DFT (r2SCAN) gives GaPd$_2$Si (P2$_1$/m) a volumetric mass density of 8.52 g cm⁻³, an energy of cohesion of 4.50 eV/atom and a DOS at E$_F$ of 0.232 per eV per atom.